DFT results

## Si(111), with one H on each top Si atom, etch step (*Si)GeH2Cl + HF(g) → *SiH + GeH2ClF(g) (HF breaking the last Ge-Si back bond), 1.15 nm² cell
rev-vdW-DF2//r2SCAN+rVV10 results
remark: r2SCAN+rVV10 missed its lab check on barriers
E_a (from the adsorbed state): 1.94 eV
ΔE‡ measured from the separated reactants: 1.65 eV
backward barrier from the surface-bound products: 1.80 eV

## hydroxylated α-cristobalite SiO2(101) with 4.9 single silanols per nm², reaction O-BCl2* + H2O → O-BCl(OH)* + HCl (co-reactant's ligand exchange; following O-H* + BCl3 → O-BCl2* + HCl; the grafted B is bonded to one O of the surface), in-plane supercell area 1.63 nm²
rev-vdW-DF2//r2SCAN+rVV10 results
remark: r2SCAN+rVV10 missed its lab check on barriers
E_a from the adsorbed state: 0.37 eV
apparent barrier referenced to separated reactants: -0.48 eV
backward barrier from the adsorbed products: 0.39 eV
overall reaction barrier, maximum energy rise from any state to a subsequent state, including product desorption: 0.40 eV

## dimerized (100) face of Si0.5Ge0.5 (2×1 reconstruction, every dimer atom singly H-terminated), reaction Ge-H* + Si2H6 → Ge-SiH2(SiH3)* + H2, in-plane cell area 1.22 nm²
rev-vdW-DF2//r2SCAN+rVV10 results
remark: r2SCAN+rVV10 missed its lab check on barriers; one random arrangement of the alloy
activation barrier relative to the adsorbed state: 1.76 eV
transition-state energy referenced to the reactants at infinite separation: 1.41 eV